- α-cristobalite SiO<sub>2</sub>(101) surface with 4.9 single silanol groups per nm², band of the wag of CH2 bonded to C and N (mixed with the twist of CH2 bonded to C and N; 2 modes per cell) at the reacting site after the step O-SiMe3* + SiH2(NEt2)2 → O-SiH2(NEt2)* + SiMe3(NEt2) (earlier: SiMe3(NMe2) binds at O-H and loses NMe2 as HNMe2), lateral cell size 1.6 nm²: GGA-PBEsol (remark: such values missed their lab check in r2SCAN+rVV10; the product may have lower forms) intensity-weighted band center in the harmonic approximation 1306 cm^-1
- ZrO<sub>2</sub>(-111) (monoclinic phase, bare surface), etch step *OH + *OH → *O + H2O(g) (H2O forming from OH and a neighbouring OH; once the site has reacted with 2 HCl), lateral cell area of 1.33 nm²: r2SCAN+rVV10 (remark: not checked against measurements; a better way to the gas may need less) energy to desorb the gaseous product 2.04 eV
- amorphous form of InGaZnO<sub>4</sub>, O atom (bonded to 2 In and 1 Ga; 3.75 Å from the defect) at an O vacancy holding one H (charge -1; as H on metal; the missing O was bonded to 3 In; nearest metals In at 1.7 Å, In at 1.8 Å, In at 2.2 Å, Zn at 3.1 Å and In at 3.2 Å): LAK on r2SCAN geometries (remark: such values missed their lab check; a learned potential made the glass; it may ionize in a larger cell; metals trap two of the electrons, and in HSE06 such forms are almost never as stable as charge +1) ¹⁷O quadrupole coupling constant (C_Q) 5.51 MHz
- reactant complex of the gas-phase protolysis Ti(N(CH3)2)2Cl2 + HCOOH → Ti(N(CH3)2)2(HCOO)Cl + HCl, spin singlet: ωB97X-D3(BJ) S<sub>rel</sub> (298 K, 1 bar, separated reactants as zero) -171.1 J/(mol K), overall charge on the first reactant's atoms by Hirshfeld (stockholder) partitioning -0.09 e
- amorphous Si4O5N2, reaction Si-N + HCl → Si-Cl + H-N of one molecule with one Si-N bond, at one 1.73 Å bond picked as typical, with the attacked Si bonded to 2 O and 2 N, and the leaving N to 3 Si at angles of 107° and 129° to the bond: rev-vdW-DF2 on r2SCAN+rVV10 geometries (remark: not checked against measurements; a learned potential made the glass) pre-reactive complex energy relative to the separated reactants (free molecule and empty glass) -0.44 eV
- GaN, Ta<sub>i</sub>, total magnetization (μB): 1 for q = +4, 0 for q = +3, metastable minimum for q = +4: r²SCAN (remark: the same atoms are lower as another defect; an unsure charge correction; such values missed their lab check) emission linewidth at 0 K for electron capture by the +4 charge state 0.40 eV
- tetragonal rutile SnO<sub>2</sub>, Cu<sub>Sn</sub>, net spin moment: 2 μB for charge -1, 1 μB for charge -2: HSE06 + one-dimensional multiphonon theory (remark: depends on where the coupling is taken; such values missed their lab check badly, and real capture can be far faster) electron-capture cross section of the -1 charge state at 300 K, direct multiphonon process 4.1e-21 cm², electron-capture cross section of the -1 charge state at 150 K, direct multiphonon process 1.5e-21 cm², electron-capture cross section of the -1 charge state at 450 K, direct multiphonon process 6.5e-21 cm², direct multiphonon rate coefficient for electron capture at T = 300 K into the defect with initial charge q = -1 9.9e-14 cm³/s, activation energy of the electron capture cross-section near 300 K, charge state -1 0.03 eV
- rock-salt BaO with 1 Mg for Ba in 16 formula units, stress-free, space group R3m, pseudocubic axes a ≤ b ≤ c, single domain at 0 K and fixed strain: LDA (remark: the same calculation in r2SCAN+rVV10 missed its lab check; the cell is polar, so this may be a frozen ferroelectric's response) average total (electronic + ionic) dielectric constant 45.7, ε<sub>a</sub>(0) 45.7, static permittivity in the b direction 45.7, zero-frequency relative permittivity for E ∥ c 45.7
- o-HfO<sub>2</sub> [Pca2<sub>1</sub>, orthorhombic], In<sub>Hf</sub>, net spin moment: 1 μB for charge -2, 0 μB for charge -3: HISS + one-dimensional multiphonon theory with HSE06 coupling (remark: one charge is never the lowest (negative U); the same atoms are lower as another defect; such values missed their lab check badly, and real capture can be far faster) electron-capture cross section of the -2 charge state at 300 K, direct multiphonon process 1.7e-19 cm²
- amorphous Al<sub>2</sub>O<sub>3</sub> (7.2 F nm⁻²), ligand transfer F* + GaCl3 → Cl* + GaFCl2, which hands Cl to a top Al atom (originally bonded to 2 O and 2 F), lateral cell area of 1.11 nm²: transition-state theory on r2SCAN+rVV10 (remark: this method missed its lab check on barriers; a higher saddle may lie on the way; a lower path may exist; one patch of a glass that a learned potential made; the products lie above the transition state; the surface is metastable, as it has a lower form) log10 of the reaction rate per free site (s⁻¹) from the gas at 1 Torr and 350 °C 3.7, log10 of the first-order rate constant in s⁻¹ for reaction of the adsorbed reactant at 150 °C 0.0, log10 of the first-order rate constant in s⁻¹ for reaction of the adsorbed reactant at 250 °C 2.4, log10 of the first-order rate constant in s⁻¹ for reaction of the adsorbed reactant at 350 °C 4.1
- Si, (Zn<sub>Si</sub>–Si<sub>i</sub>) defect complex, net spin moment: 1 μB for charge +1, 0 μB for charge 0: DD-r2SCAN (remark: it has rearranged away from the named sites; such values missed their lab check) vertical PL energy, conduction band electron captured by the defect at q = +1 0.47 eV, vertical optical ionization energy, electron to the conduction band, initial charge state 0 0.49 eV, vertical PL energy, valence band hole captured by the defect at q = 0 0.65 eV, vertical absorption energy for exciting a valence band electron to the defect at charge +1 0.67 eV
- reaction Ni(dmap)2* → Ni(CH3N(CH3)CH2C(CH3)O)(dmap)* + H* on Ni/Si-terminated NiSi(111) precovered with 2.6 N(CH3)2 per nm², 1.54 nm² cell, dmap: 1-dimethylamino-2-propoxide: optB88-vdW//rev-vdW-DF2 (remark: the same calculation in rev-vdW-DF2 missed its lab check on clean surfaces' barriers; the layer rearranges into a higher form than its reference, and a lower one may exist; a lower path, on which other bonds change too, may exist) forward barrier E<sub>a</sub>,fwd, referenced to the adsorbed reactant 2.18 eV
- GeO<sub>2</sub>/Ge(001), model's 23 Ge atoms bonded to four O in the amorphous GeO2 in a stack: PBEsol on HSE06 geometries (remark: atoms' shifts narrowly missed their lab check; one small model of the interface; includes this model's interface dipole) average initial-state Ge 2p core-level shift relative to the mean binding energy inside the germanium 0.20 eV, lowest initial-state shift ΔE<sub>B</sub> of the Ge 2p level relative to its mean in the interior of the germanium 0.01 eV, max. initial-state Ge 2p BE shift (vs. mean BE in the Ge interior) 0.53 eV
- OsAl [Pm-3m], Ru migration by the vacancy mechanism, on Os's site, paired with a vacancy of Os: PBEsol on r2SCAN geometries (remark: the same calculation in r2SCAN missed its lab check; an upper bound) Q at fixed vacancy concentration 2.95 eV
- HCl-mediated Al–Sb bond scission in the AlSb model cluster Al(OH)<sub>2</sub>(H<sub>2</sub>O)-SbH<sub>2</sub> in water, with 3 extra waters treated explicitly, 1 mol L⁻¹ preassembled etchant, metal first coordinates the incoming group: PBE0-D3(BJ)/SMD//B3LYP-D4 (remark: this method missed its lab check; includes the metal's uptake of water; the metal may hold too few waters) Gibbs free energy of the reactant complex relative to the separated reactants at 25 °C -23.9 kJ mol⁻¹, Gibbs free energy of TS2 (Al–Sb bond cleavage) relative to the separated reactants at 25 °C 11.8 kJ mol⁻¹, Gibbs energy of the second intermediate relative to the separated reactants (with the bond broken and a new group other than water on the metal, 25 °C) -14.8 kJ/mol, ΔG‡ for H transfer via TS3 measured from the separated reactants at 25 °C -7.0 kJ mol⁻¹
- surface step Si<sub>3</sub>H<sub>8</sub>* → SiH<sub>3</sub>SiH<sub>2</sub>* + SiH<sub>3</sub>* on Si-terminated C54-TiSi<sub>2</sub>(111) with a preadsorbed N(CH<sub>3</sub>)<sub>2</sub> coverage of 3.7 nm⁻², simulation cell of 1.36 nm² in the surface plane: rev-vdW-DF2 (remark: the layer rearranges into a higher form than its reference, and a lower one may exist; a lower path, on which other bonds change too, may exist) breaking Si–Si bond length in the transition state 2.97 Å, transition-state imaginary-mode wavenumber with immobile slab atoms, sign dropped 109 cm^-1, total net Bader charge of the adsorbed species in the TS geometry -0.49 e, E<sub>ZPE</sub>(TS) − E<sub>ZPE</sub>(IS) 0.00 eV